{"formula": "Janus SnSSe", "sg": "P3m1, #156", "case": "two-dimensional structure, 4 layers", "xc": "HSE06@PBE", "remark": "doubtful", "ionization potential (IP) [eV]": 5.92}